PBEsol predicts that isolated zirconium in 4-nm-thick HfO₂ atop 1.4-nm-thick SiO₂ has an equivalent oxide thickness of 2.30 nm.